Calculated properties

Compound  System  Method  Remark  Result
B3-type AlN with cation-site occupancies of 12.5% Be and 12.5% Zr  0 GPa, Al₃₆Be₆Zr₆N₄₈ quasirandom supercell, single configuration  LDA  the same calculation in HSE06 missed its lab check  computed energy band gap (counting any defect levels) 2.4 eV
perovskite BaTiO3 with 1 La for Ba and 1 N for O in 8 formula units  lowest arrangement found, stress-free, space group Cm  HSE06 on r2SCAN+rVV10 geometries  not checked against measurements  computed energy band gap 2.9 eV
antiparallel bilayer of H-WTe2 on SnS2 in AbC AcA stacking  anion positions in capital letters, lowest plane first, strained to remove the lattice mismatch  HSE06 on r2SCAN+rVV10 geometries  not checked against measurements  computed energy band gap 0.4 eV
titanium-doped Hf₀.₅Zr₀.₅O₂, orthorhombic, space group Pbcn (No. 60), 12.5% cation-site doping  in-plane lattice fixed to the polar phase's (001) plane at -2% biaxial strain, most stable orientation of this phase, one Hf₁₄Zr₁₄Ti₄O₆₄ special quasirandom structure  r2SCAN+rVV10  not checked against measurements  computed energy band gap (counting any defect levels) 3.8 eV
Hf₀.₅Zr₀.₅O₂ in the antipolar orthorhombic Pbca structure with a non-compensated O vacancy content of 1.56% (per O site)  in-plane lattice fixed to the polar phase's (111) plane at -2% biaxial strain, most stable orientation of this phase, one Hf₁₆Zr₁₆O₆₃ special quasirandom structure  PBEsol  not checked against measurements  computed energy band gap (counting any defect levels) 1.4 eV
ZrSSe (S-Zr-Se upward) on SnSe₂, AbC AcB stacked heterobilayer  anion positions in capital letters, lowest plane first, strained to remove the lattice mismatch  optB86b-vdW  not checked against measurements  computed energy band gap 0.6 eV
HfO₂:Sc (Pca2₁, 6.25% cation-site substitution, 1.56% of O sites vacant for charge balance)  (111) thin film, in-plane biaxial strain -2%, one Hf₃₀Sc₂O₆₃ quasirandom supercell, homogeneous ferroelectric switching along the polar/spacer layer-exchange path  HSE06 on r2SCAN+rVV10 geometries  -  computed energy band gap (at the transition state) 5.5 eV
wurtzite GaN with Mg on 8.33% of the cation sites and Si on 8.33% of the cation sites  (0001) film at -2% biaxial strain, one quasi-random Ga40Mg4Si4N48 cell, lowest unconstrained path found for polarization reversal in 48 formula units  HSE06 on r2SCAN+rVV10 geometries  -  computed energy band gap (at the transition state) 3.2 eV
antipolar o-Hf₀.₅Zr₀.₅O₂ (Pbca) with 6.25% Lu cation substitution compensated by 1.56% vacancies on the O sublattice  in-plane lattice fixed to the polar phase's (111) plane at +2% biaxial strain, most stable orientation of this phase, one Hf₁₅Zr₁₅Lu₂O₆₃ special quasirandom structure  LDA  not checked against measurements  computed energy band gap (counting any defect levels) 3.6 eV
wurtzite GaN with 37.5% Zn and 12.5% W on the cation sublattice  σ = 0, Ga₂₄Zn₁₈W₆N₄₈ SQS (one configuration), homogeneous P reversal, wurtzite → h-BN-like → inverted wurtzite  HSE06 on r2SCAN+rVV10 geometries  a structure has almost no gap, so the k-mesh may be too coarse; an electronic state is unsure  computed energy band gap (at the transition state) 0.4 eV
Hf₀.₅Zr₀.₅O₂:Ga (Pca2₁, 12.5% cation-site substitution, 3.12% of O sites vacant for charge balance)  (001) film biaxially strained by -2%, one Hf₁₄Zr₁₄Ga₄O₆₂ SQS, P reversal in 32 f.u., lowest path found, path unconstrained  HSE06 on r2SCAN+rVV10 geometries  -  computed energy band gap (at the transition state) 5.0 eV
Al,Ta co-doped antipolar orthorhombic Pbca ZrO₂ with 6.25% Al and 6.25% Ta on the cation sites  in-plane lattice fixed to the polar phase's (001) plane at 0% biaxial strain, most stable orientation of this phase, one Zr₂₈Al₂Ta₂O₆₄ special quasirandom structure  HSE06 on r2SCAN+rVV10 geometries  not checked against measurements  computed energy band gap (counting any defect levels) 5.2 eV